DFT results

C4H12Cl2PtS2 (P2_1/c, monoclinic), at 1.5 GPa | rVV10 (remark: doubtful: two programs disagree under rVV10) | hole mass (harmonic mean over directions): 8.503 m_e
Mn5Pt (P-62m, hexagonal) | r²SCAN | density: 11.61 g/cm³ | mean distance to the nearest neighbour: 2.469 Å | lattice constant a: 4.411 Å | lattice constant c: 3.990 Å | mean distance from the Pt site to its 12 nearest neighbours: 2.533 Å
Nb2MoAl (P4/mmm, tetragonal) | r²SCAN | volume: 16.8 Å³/atom
Cu7Ge (Fm-3m) | rMS-RPBEl | computed band gap: 0.00 eV
TiCu3 (Pm-3m, cubic) | optB88-vdW | net magnetic moment: 0.34 μB/atom
LaPt4ZnGa2 (R-3m, rhombohedral) | PBEsol | volume: 17.3 Å³/atom
Cu3S2Se (R3m, rhombohedral) | PET-OMat-S (machine-learned potential) | formation energy: -0.16 eV/atom
Pb3BeSSe3 (Cm, monoclinic) | r²SCAN | hole mass (harmonic mean over directions): 0.773 m_e | shear modulus (Hill average): 12.41 GPa | Young's modulus (Hill average): 32.27 GPa | Poisson's ratio (Hill average): 0.299 | longitudinal speed of sound in a polycrystal: 2.542 km/s